Computed values

tetragonal CuBSe2(103)/monoclinic Ta2O5(100)
functional: r²SCAN+rVV10
interfacial work of separation: 0.78 J/m²
shortest nearest-neighbour distance across the interface: 1.33 angstrom
interface dipole: 0.67 eV

trigonal PdTe2(0001)/orthorhombic YScO3(110)
functional: r²SCAN+rVV10
remark: this method failed a lab check: work of separation
interfacial work of separation: 0.48 J/m²

trigonal BaMg2P2(0001)/trigonal Tm2O2S(0001)
functional: r²SCAN+rVV10
interfacial work of separation: 0.77 J/m²
shortest nearest-neighbour distance across the interface: 2.10 angstrom
interface dipole: 0.16 eV

I4/mmm WSi2(001) on P-421c Pd4Se(001)
functional: r²SCAN+rVV10
interfacial work of separation: 4.59 J/m²
shortest nearest-neighbour distance across the interface: 2.25 angstrom
contact potential difference Φ(WSi2) − Φ(Pd4Se): -0.17 eV

orthorhombic AlGaN2(100) [wurtzite (11-20)]/rhombohedral BaSnF6(10-10)
functional: r²SCAN+rVV10
interfacial work of separation: 1.59 J/m²
shortest nearest-neighbour distance across the interface: 1.72 angstrom
interface dipole: 1.31 eV

Fm-3m Ir(111) on Fm-3m Ni(111)
functional: r²SCAN+rVV10
interfacial work of separation: 4.87 J/m²
shortest nearest-neighbour distance across the interface: 2.37 angstrom
contact potential difference Φ(Ir) − Φ(Ni): 0.55 eV

TiAl(101)/Ta-terminated CuAl2-structured Ta2B(001) interface
functional: r²SCAN+rVV10
interfacial work of separation: 4.24 J/m²
Wad (capped at 2γ_metal): 4.09 J/m²
wetting angle: 0 degrees
film–substrate separation: 2.30 angstrom

P63/mmc AuSn(10-10) on I-42d ZnSiAs2(100)
functional: r²SCAN+rVV10
remark: this method failed a lab check: work of separation
interfacial work of separation: 0.79 J/m²

tetragonal MgAs4(100)/cubic SnTe(110)
functional: r²SCAN+rVV10
interfacial work of separation: 0.46 J/m²
shortest nearest-neighbour distance across the interface: 2.72 angstrom
interface dipole: -0.09 eV

cubic Ti3AlC(100)/cubic Ag(100)
functional: r²SCAN+rVV10
interfacial work of separation: 2.88 J/m²
shortest nearest-neighbour distance across the interface: 2.83 angstrom
contact potential difference Φ(Ti3AlC) − Φ(Ag): -0.38 eV

cubic CoSi2(111)/tetragonal CaMoO4(112)
functional: r²SCAN+rVV10
remark: this method failed a lab check: work of separation
interfacial work of separation: 1.00 J/m²

CuPd(110)/Al2O3(0001) (corundum type) interface
functional: r²SCAN+rVV10
remark: this method failed a lab check: a work of adhesion's change between two substrates
interfacial work of separation: 1.38 J/m²
Wad (capped at 2γ_metal): 1.38 J/m²
wetting angle: 107 degrees